Simulation summary

DFT-LDA run on Y5BSe4 (#87), Sc_Y (next to 2 B and 4 Se), 1 in 15 finished: DOS within ~0.4 eV of EF = 0.347 states/eV per atom
BLYP run on CrTi2ZrN4 (R3m), (11-20) surface, 6.1 Å film finished: net magnetic moment μ = 0.30 Bohr magnetons per atom
r2SCAN+SOC run on TaWMo2C4 (P3m1), (11-20) surface, 4.4 Å film (remark: doubtful: it includes the strain energy of another functional's geometry) finished: surface energy γ = 3.51 J m⁻²
DFT-LDA run on Ti4NiC2 (#63), Mn_Ni, 1 in 6 finished: DOS within ~0.4 eV of EF = 0.620 states/eV per atom
GGA-PBEsol run on Y4Sc3 (#139), (1 0 1)-oriented surface, 6.8 Å film finished: DOS within ~0.2 eV of EF = 2.101 states/eV per atom
PET-MAD-S 1.6+D3(BJ) (machine-learned potential) run on YSc4N5 (#87), (1 0 0)-oriented surface, 14.4 Å film finished: surface energy γ = 2.11 J m⁻²
r²SCAN run on LuTeH (#187), (11-20)-oriented surface, 5.8 Å film finished: ionization potential (IP) = 4.68 eV
GGA-PBEsol run on CoNi5Ga2 (#139) finished: uniaxial magnetocrystalline anisotropy constant Ku (positive for easy axis) = 1.236 MJ/m³, orbital magnetic moment μL of the most magnetic species = 0.109 μ_B, ΔE_mix vs. Pm-3m Co3Ga and Pm-3m Ni3Ga = 14.06 meV/atom, Poisson's ratio from the Hill-averaged bulk and shear moduli = 0.325, speed of sound (longitudinal, polycrystalline) = 5.828 km s⁻¹, isotropic aggregate VS = 2.970 km s⁻¹
r2SCAN+rVV10 run on Sc6AsS5 (#12), (0 1 0)-oriented surface, 16.5 Å film finished: electron work function = 2.93 eV
rev-vdW-DF2 run on TaPdTe5 (#63), 2D slab, 1 layer finished: DOS within ~0.2 eV of EF = 0.374 states/eV per atom
HSE12 run on Nb4GaC2P (P-6m2), neutral P vacancy, 32-atom cell finished: DOS within ~0.4 eV of EF = 0.302 states/eV per atom
HSE run on Ta5Nb5W2 (#12), vanadium replacing Ta (next to 6 Nb, 6 Ta and 2 W), 1 in 15 finished: DOS within ~0.4 eV of EF = 0.943 states/eV per atom